Computed values

| crystal | symmetry | case | functional | remark | surface energy σ [J m⁻²] |
|---|---|---|---|---|---|
| MgMnF₄(0 0 1) surface | C2/c, No. 15 | film 5.5 angstroms in thickness | r2SCAN meta-GGA | - | 0.74 |
| Cs₂BeO₂(0 1 0) surface | C2/m, No. 12 | film 8.8 angstroms in thickness | SG4 | doubtful: it includes the strain energy of another functional's geometry | 0.14 |
| MgHg₂SSe₂(0 1 0) surface | Cmc2₁, No. 36 | film 10.9 angstroms in thickness | optB86b-vdW | doubtful: it includes the strain energy of another functional's geometry | 0.39 |
| CsLiCdTe₂(1 0 0) surface | I-4m2, No. 119 | film 11.5 angstroms in thickness | PET-OMat-S (machine-learned potential) | - | 0.31 |
| Hf₂Ti₄In₂C(1 0 1) surface | I4/mmm, No. 139 | film 4.9 angstroms in thickness | PET-OMAD-S (machine-learned potential) | - | 1.60 |
| Pb₂Cd₂SnSe₅(11-20) surface | R-3m, No. 166 | film 8.4 angstroms in thickness | DFT-LDA | doubtful: it includes the strain energy of another functional's geometry | 0.54 |
| MgCd2Hg2S5 | I-4m2 | (100) surface, 6.2 Å film | PET-OMat-S (machine-learned potential) | - | 0.34 |
| Cs₂In₂As₂O(0 1 0) surface | C2/m, No. 12 | film 10.8 angstroms in thickness | r2SCAN meta-GGA | - | 0.48 |
| Au₇Ag₂In₂(1 1 0) surface | C2/m, No. 12 | film 18.6 angstroms in thickness | BLYP | doubtful: it includes the strain energy of another functional's geometry | 0.43 |
| In3Ga2Te5 | I4/mmm | (110) surface, 12.1 Å film | HSE12 | doubtful: it includes the strain energy of another functional's geometry | 0.17 |
| NaAcPo₂(11-20) surface | R-3m, No. 166 | film 4.8 angstroms in thickness | HSE06 hybrid DFT | - | 0.40 |
| Ba₂Ca₂SbBiS(1 0 0) surface | I4mm, No. 107 | film 10.4 angstroms in thickness | DFT (PBEsol) | - | 0.55 |
| θ-Al₂Cu(1 0 1) surface | I4/mcm, No. 140 | film 9.4 angstroms in thickness | PET-OMat-S (machine-learned potential) | - | 1.06 |
| VMo | Pm-3m | (110) surface, 8.6 Å film | HISS+SOC | doubtful: it includes the strain energy of another functional's geometry | 3.14 |
| NbCu₂(11-20) surface | P6/mmm, No. 191 | film 10.6 angstroms in thickness | r2SCAN+D3(BJ)-ATM | - | 2.66 |
| IrRhCo₂(1 0 0) surface | I-4m2, No. 119 | film 5.4 angstroms in thickness | HSEsol | doubtful: it includes the strain energy of another functional's geometry | 2.28 |